Computed values

Calculations on V substituting for W in NbWSe4 (P-6m2) (1 in 4) with r2SCAN+D3(BJ) yield a unit-cell edge length a of 3.383 Å, a length of lattice vector c of 12.85 Å, a ⟨d_NN⟩ (dopant site, 6-fold coordination) of 2.502 Å and a relative variation of the volume per atom of -0.150 %.
Calculations on ordered NiGe0.5Si0.5 (P21/m) with GGA-PBEsol yield a unit-cell edge length a of 5.177 Å, a b of 3.415 Å, a length of lattice vector c of 5.641 Å and a lattice parameter β (conventional cell) of 90.08 degrees.